We ran optB88-vdW//rev-vdW-DF2 on the reaction RhCp(CO)2* → Rh(cyclo[CCHCHCHCH])(CO)2* + H* on Rh(211) precovered with 7.9 O per nm² (periodic surface cell of 1.78 square nanometres) (remark: the same calculation in rev-vdW-DF2 missed its lab check on clean surfaces' barriers; the layer rearranges into a higher form than its reference, and a lower one may exist; an adsorbate's ring lies on the surface, and has nearly left its metal) and found that its forward barrier Ea,fwd, referenced to the adsorbed reactant is 0.76 eV.
We ran rev-vdW-DF2 on the reaction Si2H6* → SiH3SiH2* + H* on Ir(211) precovered with 12.8 F per nm² (1.09 nm² cell) (remark: this method missed its lab check on clean surfaces' barriers; the layer rearranges into a higher form than its reference, and a lower one may exist; a pose with a barely broken bond is lower; an adsorbed state may be short-lived; it may split as it lands; the barrier may be too low, as DFT didn't follow the whole path; an earlier saddle may be higher) and found that its forward barrier Ea,fwd, referenced to the adsorbed reactant is 0.23 eV.